Within PET-MAD-S 1.6 (machine-learned potential), Al2 Ba1 Ga3 Zn2 (space group Cm) is found to have an E_f of -0.24 eV atom⁻¹.